Compound	System	Theory	Result
(001)-oriented silicon with a chemisorbed chlorine adlayer (2×1 reconstruction)	reaction GeCl2(g) + Cl* → GeCl3* (insertion in a surface bond) at a surface Si atom, 2.36 nm² supercell	r2SCAN+rVV10	saddle-point distance R(Ge···Si) of the bond formed in the reaction 2.56 Å; saddle-point distance R(Ge···Cl) of the bond formed in the reaction 2.42 Å; TS bond length of the scissile Si-Cl bond 2.49 Å
otherwise H-terminated Si(110)	reaction GeH4(g) → GeH3* + H* (dissociative adsorption; GeH3 goes to the Si atom and H to the Ge atom) at two bonded surface atoms (bare Si and bare Ge), 1.25 nm² surface cell	r2SCAN+rVV10	TS distance between the Ge and Si atoms that become bonded 2.64 Å; TS distance between the H and Ge atoms that become bonded 2.21 Å; TS bond length of the Ge–H bond that is cleaved 1.90 Å; lower bound on ν‡ (imaginary mode, absolute value) 590 1/cm
clean silicon (001) 2×1 surface with one antimony atom in the nearest like top-layer site not bonded to the site	reaction GeH4(g) → GeH3* + H* (dissociative adsorption) at the two atoms of one dimer (bare Si and bare Si), 2.36 nm² surface cell	r2SCAN+rVV10	TS distance between the Ge and Si atoms that become bonded 2.98 Å; TS distance between the H and Si atoms that become bonded 1.60 Å; TS bond length of the Ge–H bond that is cleaved 1.81 Å; lower bound on ν‡ (imaginary mode, absolute value) 230 1/cm